Simulation summary

Calculations on HfZrTi2O8 (space group #6) with PBE (remark: doubtful: it includes the strain energy of another functional's geometry) yield a mixing energy relative to ZrTiO4 and HfTiO4 in the Pmc21 structure of -0.029 meV per atom.